Calculated properties

optB88-vdW predicts that PbSb (P4/mmm, tetragonal) (remark: doubtful) has a density of states within about 0.2 eV of the Fermi level of 0.697 states/eV per atom and a mean Fermi velocity of 10.31 10⁵ m/s. PBE predicts that HfTa3C4 (Pm-3m) (+3% biaxial strain in the (111) plane) has a density of states within about 0.2 eV of the Fermi level of 0.296 states/eV per atom, an energy relative to the unstrained cell of 36.15 meV/atom and a mean in-plane stress, positive in tension of 16.29 GPa. PBE predicts that cubic perovskite SrRuO$_{3}$ (remark: not the ground state) has a density of states within about 0.2 eV of the Fermi level of 0.410 states/eV per atom, a spin polarisation near the Fermi level of -8.84 % and a largest spin moment on one atom of 1.423 μB. When SrRuO3 (perovskite, Pnma) is measured, the ordered moment is 1.4 μB (for Ru, neutron diffraction). PBE predicts that IrCu$_{2}$ (I4/mmm, tetragonal) (-1.5% equibiaxial strain in (110)) has a density of states within about 0.2 eV of the Fermi level of 0.892 states/eV per atom and a mean Fermi velocity of 3.765 10⁵ m/s. PBE gives Ru$_{2}$FeNi (C2/m, monoclinic) (+2.4% equibiaxial strain in (001)) a density of states within about 0.2 eV of the Fermi level of 1.207 states/eV per atom, a mean Fermi velocity of 3.428 10⁵ m/s, a spin polarisation near the Fermi level of -7.73 % and a largest spin moment on one atom of 2.203 μB. PBEsol gives Heusler AlTaRu$_{2}$ a density of states within about 0.2 eV of the Fermi level of 0.035 states/eV per atom. TPSS predicts that Zr$_{4}$H$_{5}$ (P-42m, tetragonal) has a density of states within about 0.2 eV of the Fermi level of 0.474 states/eV per atom. BLYP gives Pb$_{4}$C$_{3}$Ge (Amm2, orthorhombic) a density of states within about 0.2 eV of the Fermi level of 0.269 states/eV per atom. PBEsol predicts that Y6PbSn (P4/mmm) has a density of states within about 0.2 eV of the Fermi level of 1.515 states/eV per atom. LDA predicts that NiCu$_{2}$Sn (P-6m2, hexagonal) (with the lattice vectors of AgCu$_{2}$Sn) has a density of states within about 0.2 eV of the Fermi level of 0.630 states/eV per atom and a mean Fermi velocity of 5.397 10⁵ m/s. rVV10 gives CuSb$_{2}$GaS$_{5}$ (P3m1, trigonal) a density of states within about 0.2 eV of the Fermi level of 0.173 states/eV per atom. LDA gives CdHg$_{4}$SeTe$_{4}$ (R-3m, rhombohedral) (remark: doubtful) a density of states within about 0.2 eV of the Fermi level of 0.493 states/eV per atom.